Computed values

compound	space group	system	theory	remark	result
In2Ga6Se7S	-	iodine on the selenium site (site 1 of 7) in a sheet, 1 in 14	DFT-PBEsol	-	substitution energy 1.35 eV
Co3Zn	P4/mmm	(110) surface, 3.6 Å film	DFT-HSE06	doubtful: the cells may be in different spin or electronic states, so their differences needn't come from the stated change	density of states within about 0.2 eV of the Fermi level 0.214 states/eV per atom; spin polarisation near the Fermi level 43.75 %; largest spin moment on one atom 2.211 μB